Computed values

## LaInZnTe3 (space group P21/m)
DFT (PBEsol) results
ΔH_f: -0.76 eV/atom

## La4Au2Ag3 (space group P-3m1), (10-10) surface, 8.8 Å film
DFT (PBEsol) results
density of states within about 0.2 eV of the Fermi energy: 0.829 states/eV per atom

## In₇P₄Sb₃ (space group P1)
r2SCAN meta-GGA results
unit-cell parameter a: 4.371 Å
cell length b: 9.770 Å
c-axis lattice parameter: 10.67 Å

## Sn₅Te₆ (space group C2/m), Sb substitutional on Sn (site 1 of 3), 1 in 15
rVV10 results
unit-cell parameter a: 7.698 Å
cell length b: 4.446 Å
c-axis lattice parameter: 21.97 Å
average bond length at the dopant site (6 nearest neighbors): 3.142 Å
per-atom volume change ΔV/V_0: 0.377 %